crystal; symmetry; system; theory; remark; result; observed
Ba2GeBi5; I4mm; neutral Bi vacancy defect (5-fold site), calculated in a cell of 32 atoms; r2SCAN; -; density of states within about 0.4 eV of the Fermi energy 0.450 states/eV per atom; -
zinc oxide (ZnO); I4/m; (110) slab, 11.6 Å thick; r2SCAN; -; ionization potential (IP) 6.0 eV; ZnO (P63mc): ionisation energy = 8 eV (approximate)
Zr4CuAu3AlGa3; R3m; -; r2SCAN+SOC; -; excess enthalpy over a mechanical mixture of P-43m Zr4Au4AlGa3 and P-43m Zr4Cu4AlGa3 9.705 meV per atom; -
ordered TaWS0.5Se3.5; Pm; neutral interstitial Cu, 24-atom supercell, elemental reference states; r2SCAN+rVV10+SOC; doubtful: it includes the strain energy of another functional's geometry; energy of formation -0.1 eV; -
K2CdSnS4; I-42m; (001) surface, 16.8 Å film; HSE06; -; surface energy γ 0.8 J/m2; -
VNi4Si3; P4/mmm; -; r2SCAN; -; density of states within about 0.4 eV of the Fermi energy 0.590 states/eV per atom; -
Ba3Sr2Pt; Immm; -; PBEsol; -; cell volume per atom 49 A^3/atom; -
Rb2CuVS4; Fddd; (010) slab, 9.9 Å thick; HSE06; -; theoretical minimum direct band gap 1.729 eV; -